vdW-DF3-opt2 run on Hf1 Ni1 Si3 Zr1 (Amm2) finished: cell volume per atom = 16.2 A^3/atom
SevenNet-0 (machine-learned potential) run on Ga3 Ir1 La1 (I4mm) finished: cell volume per atom = 20.5 A^3/atom
HSE06 hybrid DFT run on B2 Ca1 Se4 (Cccm) finished: cell volume per atom = 21.1 A^3/atom
r2SCAN meta-GGA run on Ga2 Ir2 La1 (I4/mmm) finished: cell volume per atom = 18.8 A^3/atom
optB88-vdW run on In2 O7 Ti2 (C2/m), under biaxial strain of -2% in the (001) plane finished: cell volume per atom = 13.9 A^3/atom
DFT (PBEsol) run on Hg1 S1 Te2 Zn2 (Imm2) finished: cell volume per atom = 26.8 A^3/atom
DFT (PBEsol) run on Sb1 Sc3 Te2 (Immm) finished: cell volume per atom = 24.5 A^3/atom
r2SCAN meta-GGA run on Ru4NiPd3Si4 (I-42m) (remark: doubtful) finished: cell volume per atom = 13.7 A^3/atom